First-principles data

- KSr2PCl2 (No. 164): r2SCAN crystal density 2.88 g cm⁻³, cohesion energy 3.78 eV per atom
- Li4VCl6F (No. 216): r2SCAN+U crystal density 2.00 g cm⁻³, E_hull (compound itself excluded from the hull) 47 meV atom⁻¹
- PtPoO4 (No. 13): r2SCAN+rVV10 crystal density 10.26 g cm⁻³, E_hull (compound itself excluded from the hull) 90 meV atom⁻¹, cohesion energy 4.15 eV per atom
- NaMn2AsTe (No. 99): r2SCAN+rVV10 crystal density 4.29 g cm⁻³, cohesion energy 3.34 eV per atom